[MS-PBEl] TaPd3 (Pmmn), (001) surface, 9.7 Å film (remark: doubtful: it includes the strain energy of another functional's geometry): surface energy σ = 1.8 J m⁻²
[PBEsol] BaAu₂ZnIn(100) surface (I-4m2), t_film = 4.5 Å: surface energy σ = 0.8 J m⁻²
[SevenNet-0 (machine-learned potential)] hcp Au(11-20) surface (P6₃/mmc), t_film = 7.1 Å: surface energy σ = 0.8 J m⁻² [experiment: Au (Fm-3m): mean surface energy = 1.35 J/m²]
[MACE-MPA-0 (machine-learned potential)] V₂WFe(110) surface (Fm-3m), t_film = 6.2 Å: surface energy σ = 2.7 J m⁻²
[PET-OMat-S (machine-learned potential)] Zn₃SeTe₂(10-10) surface (P6₃mc), t_film = 7.2 Å: surface energy σ = 0.2 J m⁻²
[r²SCAN] AgZn₂GaO₄(100) surface (I-42m), t_film = 9.6 Å: surface energy σ = 1.3 J m⁻²
[PBEsol] Fr₂HgF₂Cl₂(100) surface (I4/mmm), t_film = 9.9 Å: surface energy σ = 0.2 J m⁻²
[PBEsol] Hf₅Mn₄Ru(110) surface (P4/mmm), t_film = 6.7 Å: surface energy σ = 2.4 J m⁻²
[PBEsol] Rh₂InSn(100) surface (I4/mmm), t_film = 4.4 Å: surface energy σ = 1.3 J m⁻²
[r²SCAN] Rb₂TcCl₂Br₄(101) surface (I4/mmm), t_film = 17.5 Å: surface energy σ = 0.1 J m⁻²
[PET-MAD-S 1.6 (machine-learned potential)] MgPb₄S₄Se(100) surface (Imm2), t_film = 4.1 Å: surface energy σ = 0.3 J m⁻²
[MS-PBEl] ZrIrCoZn(110) surface (F-43m), t_film = 10.8 Å (remark: doubtful: it includes the strain energy of another functional's geometry): surface energy σ = 2.1 J m⁻²
[r2SCAN+SOC] Ru₃PtAl₄(11-20) surface (R-3m), t_film = 8.4 Å (remark: doubtful: it includes the strain energy of another functional's geometry): surface energy σ = 2.4 J m⁻²
[PBEsol] Ag₃Cu₂(101) surface (P4/nmm), t_film = 8.4 Å: surface energy σ = 1.4 J m⁻²
[LDA] HfGaAl(100) surface (P4/nmm), t_film = 3.8 Å: surface energy σ = 1.9 J m⁻²
[PBEsol] ScIn₃GaN₅(11-20) surface (R3m), t_film = 6.9 Å: surface energy σ = 1.4 J m⁻²
[PBEsol] MgAu₈Ga₂(001) surface (C2/m), t_film = 12.4 Å: surface energy σ = 1.0 J m⁻²
[PET-OMAD-S (machine-learned potential)] RbZnInAs2 (C2/m), (100) surface, 13.5 Å film: surface energy σ = 0.4 J m⁻²
[r2SCAN+D3(BJ)] Ag₂CuSnSe₄(100) surface (I-4), t_film = 11.7 Å (remark: doubtful: it includes the strain energy of another functional's geometry): surface energy σ = 0.6 J m⁻²
[HSE06] MgGa₅(110) surface (C2/m), t_film = 14.7 Å (remark: doubtful: it includes the strain energy of another functional's geometry): surface energy σ = 0.5 J m⁻²
[HSE12] CaPd2Sn (P63/mmc), (10-10) surface, 11.8 Å film (remark: doubtful: it includes the strain energy of another functional's geometry): surface energy σ = 1.2 J m⁻²
[PBEsol] Co3Cu2Al2 (R3m), (11-20) surface, 6.5 Å film: surface energy σ = 1.7 J m⁻²
[PBEsol] LuLaO₂(11-20) surface (R-3m), t_film = 5.1 Å: surface energy σ = 1.6 J m⁻²
[HSEsol] Y3PdAg2 (P-3m1), (11-20) surface, 10.0 Å film (remark: doubtful: it includes the strain energy of another functional's geometry): surface energy σ = 1.1 J m⁻²